Calculated properties

With transition-state theory on ωB97M-V//r2SCAN+rVV10 with a CCSD(T) cluster correction, we obtain for the reaction BCl3(g) + H* → BCl2* + HCl(g) (exchange with a surface group; the two bonds swap partners) at a surface Si atom on Si(001) surface with a 2×1 surface unit cell and H termination (2.36 nm² surface cell) (remark: not checked against measurements) a log10 k (s⁻¹) for barrier crossing from the adsorbed state, 800 °C of 4.5.

Calculations on the reaction SiHCl(g) + H* → SiH2Cl* (insertion in a surface bond) at a surface Ge atom next to Si on H-covered Si(001)-2×1 (2.36 nm² cell) with transition-state theory on ωB97M-V//r2SCAN+rVV10 (remark: not checked against measurements; a lower path may exist) yield a log10 k (s⁻¹) for barrier crossing from the adsorbed state, 800 °C of 10.9 and a log10 k (s⁻¹) for barrier crossing from the adsorbed state, 1000 °C of 11.2.

With transition-state theory on RPBE//r2SCAN+rVV10, we obtain for the reaction O-H* + O-MoOCl3* → (O)2MoOCl2* + HCl (later ligand exchange; following O-H* + MoOCl4 → O-MoOCl3* + HCl; the grafted Mo is bonded to one O and one OH of the surface) on amorphous SiO2 with 4.1 OH/nm² (1.45 nm² surface cell) (remark: r2SCAN+rVV10 missed its lab check on barriers; one patch of a glass that a learned potential made) a log10[k(100 °C)/s⁻¹] of 2.0, a log10[k(200 °C)/s⁻¹] of 4.2, a log10[k(300 °C)/s⁻¹] of 5.6 and a log10[k(400 °C)/s⁻¹] of 6.6.

With transition-state theory on rev-vdW-DF2//r2SCAN+rVV10, we obtain for the reaction F* + SiMe3* → SiMe3F (ligand's removal by a reducing agent's fragment; following SiMe3F → SiMe3* + F*; the grafted Si is bonded to three Mo of the surface) on clean Mo(110) (1.12 nm² surface cell) (remark: not checked against measurements) a log10[k(100 °C)/s⁻¹] of -4.8, a log10[k(200 °C)/s⁻¹] of -1.1, a log10[k(300 °C)/s⁻¹] of 1.2 and a log10[k(400 °C)/s⁻¹] of 2.9.